Simulation summary

Compound  Space group  Method  Bulk modulus [GPa]
tetragonal BaCaGa  I4mm, no. 107  PBEsol  22
Mg3Au4Al  P4/mmm  PET-OMat-S (machine-learned potential)  86
tetragonal Ca3PbS4  P4/mmm, no. 123  PBEsol  61
monoclinic Ba4Tl3InBiAs3  Cm, no. 8  PBEsol  34
BaSrS2O8  P-3m1  PBEsol  52
Mg2Si2As3P  C2  PET-OMAD-S (machine-learned potential)  63
cubic Pd7Te  Fm-3m, no. 225  PET-MAD-S 1.6 (machine-learned potential)  158
monoclinic Sn2PbGeSe2Te2  Pm, no. 6  LDA  34
cubic CuIn2  Fm-3m, no. 225  PBEsol  70
tetragonal Ag2LiSbTe4  I-42m, no. 121  PET-OMAD-S (machine-learned potential)  36
cubic Ir7In  Fm-3m, no. 225  LDA  352
tetragonal ZrTaV2Ge2  P4mm, no. 99  PBEsol  184
La2Cl3I3  P-6  r2SCAN  30
WNi3  I4/mmm  PBEsol  277
TiAl4  I4/mmm  PBEsol  96
tetragonal ordered Ga0.8Al0.2As  I-4, no. 82  PET-OMAD-S (machine-learned potential)  64